{"compound": "TmOI(001) [P4/nmm] on WSe2(0001) [P63/mmc]", "method": "r2SCAN+rVV10 with HSE06 band edges", "remark": "4f levels left out", "valence band lineup (TmOI measured from WSe2) [eV]": -1.64, "conduction band lineup (TmOI measured from WSe2) [eV]": 0.958}